compound  space group  method  remark  maximum zone-center phonon frequency (no LO-TO splitting) [1/cm]
TeSO4  C2/c  SevenNet-l3i5+D3(BJ) (machine-learned potential)  without LO-TO splitting  1205
Mg<sub>7</sub>S<sub>2</sub>Se<sub>2</sub>Te<sub>3</sub>  R3m  PET-OMat-S+D3(BJ) (machine-learned potential)  without LO-TO splitting  376